Simulation summary

Q: What does r2SCAN give for a neutral missing silicon atom (v_Si) (site 2 of 4) in TaSi2C3 (space group Cm, No. 8) (36-atom host supercell, chemical potentials taken from the elemental phases)?
A: The formation enthalpy is 2.58 eV.

Q: What does B1WC give for a chromium atom occupying a vanadium lattice site (Cr_V) (next to 3 S and 3 Se) in V2Pt2S3Se5 (space group P1, No. 1) (on 1 of 4 sublattice sites)?
A: The net spin magnetisation per cell is 5 Bohr magnetons and the largest single-site spin moment (m_max) is 2.947 Bohr magnetons.

Q: What does HSE06 give for a strontium atom occupying a hafnium lattice site (Sr_Hf) (4-fold site) in Hf3Ge2 (space group P4/mbm, No. 127) (on 1 of 18 sublattice sites) (remark: doubtful: it includes the strain energy of another functional's geometry)?
A: The energy of substitution is 3.26 eV.

Q: What does HSE06 give for the (001) surface of TaNb2 (space group I4/mmm) (9.8 Å film)?
A: The electron work function is 3.63 eV.

Q: What does HSE06 give for neutral antisite cadmium on the mercury sublattice (Cd_Hg) (site 2 of 2) in Cd2Hg3Te5 (space group Cm, No. 8) (30-atom host supercell, chemical potentials taken from the elemental phases) (remark: doubtful: it includes the strain energy of another functional's geometry)?
A: The formation enthalpy is -0.64 eV.

Task: estimate the rMGGAC result for the (100) surface of NiAu2CuSn2 (space group Immm, No. 71) (t_film = 7.9 Å) (remark: doubtful).
Answer: DOS within ~0.2 eV of E_F 0.360 states/eV per atom

Q: What does r2SCAN give for the (111) surface of Ti6CSb2 (space group Fm-3m, No. 225) (t_film = 4.8 Å)?
A: The DOS within ~0.2 eV of E_F is 1.133 states/eV per atom.

Task: estimate the r²SCAN+D4 result for a sheet of Te2Se (space group P63mc, No. 186) (1-layer-thick film) (remark: doubtful).
Answer: CBM depth below vacuum 4.93 eV

Task: estimate the vdW-DF2 result for B6P3AsSb2 (space group Cm, No. 8).
Answer: theoretical maximum gap around the Fermi energy 0.913 eV and theoretical gap between the highest occupied and lowest unoccupied levels 0.913 eV

Task: estimate the LDA result for a neutral missing chlorine atom (v_Cl) in CuIn2Se3Cl (space group P1, No. 1) (35-atom host supercell, chemical potentials taken from the elemental phases) (remark: doubtful: it includes the strain energy of another functional's geometry).
Answer: formation enthalpy 3.13 eV

Q: What does LDA give for a sheet of HfPt2S3Se3 (remark: doubtful)?
A: The CBM depth below vacuum is 5.11 eV.

Q: What does vdW-DF give for the (110) surface of VRh (space group P4/mmm, No. 123) (t_film = 3.8 Å)?
A: The DOS within ~0.2 eV of E_F is 1.425 states/eV per atom.